Simulation summary

Sr9Ni7O21 (R-3c) was studied in r2SCAN+U, where its shear elastic modulus equals 61 GPa and its modulus of elasticity in tension equals 157 GPa.